Calculated properties

Calculations on the (001) surface of PtSbTe (P213) (13.1 Å film) with DFT (r2SCAN) yield a density of states within about 0.2 eV of the Fermi energy of 0.310 states/eV per atom.